DFT results

Within r2SCAN+rVV10, Na2PSe2S(100) (space group C2/m) is found to have a γ_surf of 0.3 J m⁻². TaWSi4 (space group P4/mmm) was studied in r²SCAN, where its bulk modulus K equals 213 GPa. Zn3In2GaAs3Te3 (space group Pmm2) was studied in r2SCAN+rVV10, where its bulk modulus K equals 58 GPa. Hf2TeI2 (space group R3m) was studied in rev-vdW-DF2, where its formation enthalpy equals -0.7 eV/atom.